At the HISS level, WMnAl [I4mm] shows a volume of 13.3 Å³/atom. At the r2SCAN+SOC level, Nb6C2ON3 [Cm, monoclinic] ((001) plane strained biaxially by +2.4%) shows a volume of 12.1 Å³/atom. At the vdW-DF-cx level, CdSnS2 [P4/mmm, tetragonal] shows a calculated band gap of 0.00 eV. At the r2SCAN+rVV10 level, TiSn2SSe5 [P3m1, trigonal] shows a lowest optical phonon at the zone centre (negative if imaginary) of 19.27 cm⁻¹.